DFT (PBEsol) predicts that the band of the antisymmetric deformation of CH3 bonded to O (4 modes per cell) at the reacting site after the step O-Hf(OMe)3* + H2S → O-Hf(OMe)2(SH)* + MeOH (earlier: Hf(OMe)4 monomer binds at O-H and loses OMe as MeOH) on hydroxylated α-cristobalite SiO2(101) (single silanols, 4.9 OH/nm²) (computational cell 1.6 nm² in area) (remark: such values missed their lab check in r2SCAN+rVV10; the product may have lower forms) has a harmonic vibrational frequency (intensity-weighted average) of 1421 cm⁻¹.

DFT (PBEsol) gives the band of the Mo-N stretch of N bonded to Mo and three Ti (mixed with the symmetric Ti-N stretch of N bonded to Mo and three Ti; one mode per cell) at the reacting site after the step N-H* + MoO2Cl2 → N-MoO2Cl* + HCl on TiN(111), with a full layer of NH in the places of the next N (0.9 nm² cell) (remark: such values missed their lab check in r2SCAN+rVV10; an idealized termination; the product may have lower forms) a harmonic normal-mode frequency of 801 cm⁻¹.

hybrid DFT (HSE06) predicts that a P substitutional on Se complexed with a Ta substitutional on W in 2H-tungsten diselenide (2H polytype, at the measured lattice, charge 0, Cs symmetry, local vibrational mode: the 3rd highest of 3, mainly a stretch of Ta-P) has a mode frequency (harmonic) of 348 cm⁻¹.

r2SCAN+rVV10 gives the band of the antisymmetric C-H stretch of CH3 bonded to N (the lower in wavenumber of 2 such; 9 modes per cell) at the reacting site after the step S-H* + Hf(NMe2)4 → S-Hf(NMe2)3* + HNMe2 on fully passivated Ge(100)-2×1 with one SH on each dimer atom along one side of the row and one H on each along the other (computational cell 1.3 nm² in area) (remark: the product may have lower forms) a harmonic vibrational frequency (intensity-weighted average) of 2996 cm⁻¹, a 0→1 transition wavenumber (Morse oscillator estimate) of 2864 cm⁻¹ and an ω_harm (D in place of H) of 2219 cm⁻¹.

r2SCAN+rVV10 predicts that the band of the rock of CH3 bonded to Si (4 modes per cell) at the reacting site after the step O-H* + SiMe2(NMe2)2 → O-SiMe2(NMe2)* + HNMe2 on surface-hydroxylated α-Al2O3(0001) with bridge-bonded OH at an areal density of 15.3 nm⁻² (computational cell 1.4 nm² in area) (remark: such values missed their lab check in r2SCAN+rVV10; the product may have lower forms) has a harmonic vibrational frequency (intensity-weighted average) of 803 cm⁻¹ and an ω_harm (D in place of H) of 689 cm⁻¹.

RPBE at r2SCAN's lattice predicts that an O substitutional on As complexed with a Si substitutional on Ga in cubic gallium arsenide (charge 0, Cs symmetry, local vibrational mode: the highest of 4, shared by the defect's O and Si) has a harmonic vibrational frequency (64-site supercell, single k-point) of 833 cm⁻¹.

r2SCAN+rVV10 predicts that the band of the Ru-O stretch of O bonded to three Ru and Si (one mode per cell) at the reacting site after the step SiMe3(NMe2) → SiMe3* + NMe2* on Ru(0001), with a quarter layer of O in hcp hollows (2×2) (1.0 nm² cell) (remark: such values missed their lab check in r2SCAN+rVV10; the product may have lower forms) has a harmonic normal-mode frequency of 347 cm⁻¹ and an ω_harm (D in place of H) of 329 cm⁻¹.

DFT (PBEsol) gives the band of the O-H stretch of OH bonded to two Hf (one mode per cell) at the reacting site before the step O-H* + HfCl4 → O-HfCl3* + HCl on amorphous HfO2 with 6.7 OH per nm² (1.2 nm² cell) (remark: such values missed their lab check in r2SCAN+rVV10; one small patch, and a learned potential made the glass) a harmonic normal-mode frequency of 3693 cm⁻¹.

DFT (PBEsol) gives the band of the skeletal bend at Mo bonded to Cl and three O (mixed with the torsion of OH bonded to Si; 2 modes per cell) at the reacting site after the step O-H* + MoO2Cl2 → O-MoO2Cl* + HCl on OH-functionalized Si(111) surface with one group bonded to each top-layer Si (computational cell 1.2 nm² in area) (remark: an idealized termination; the product may have lower forms) a harmonic vibrational frequency (intensity-weighted average) of 366 cm⁻¹.

r2SCAN+rVV10 predicts that the band of the bend of OH bonded to Sn (one mode per cell) at the reacting site after the step O-SnMe3* + H2O → O-SnMe2(OH)* + CH4 (earlier: SnMe4 binds at O-H and loses Me as CH4) on amorphous InGaZnO4 with 6.9 OH per nm² (1.2 nm² cell) (remark: such values missed their lab check in r2SCAN+rVV10; one small patch, and a learned potential made the glass; the product may have lower forms) has a harmonic normal-mode frequency of 1125 cm⁻¹ and an ω_harm (D in place of H) of 824 cm⁻¹.

rev-vdW-DF2 predicts that the band of the umbrella of CH3 bonded to Mo and Si (mixed with the antisymmetric deformation of CH3 bonded to Mo and Si; 3 modes per cell) at the reacting site before the step Cl* + SiMe3* → SiMe3Cl (earlier: SiMe3Cl dissociates at its bond to Cl) on bare molybdenum (110) substrate (computational cell 1.1 nm² in area) (remark: such values missed their lab check in r2SCAN+rVV10) has a harmonic vibrational frequency (intensity-weighted average) of 1298 cm⁻¹.

PBEsol at r2SCAN's lattice gives the Li interstitial in wurtzite gallium nitride (space group P63mc) (charge +1, C3v symmetry, local vibrational mode: the 2nd highest of 2, in a phonon gap) (remark: its lab check passed, but had no case like this) a mode frequency (harmonic) of 481 cm⁻¹.